First-principles data

| formula | space group | case | method | E_RPBE(compound) − E_RPBE(competing-phase mixture) [meV per atom] |
|---|---|---|---|---|
| CaIr4Zn2Ge2 | I4/mmm | compare: mixture | RPBE against the same mixture | 44 |
| tetragonal CuZrSiP | No. 129 | compare: mixture | RPBE against the same mixture | 10 |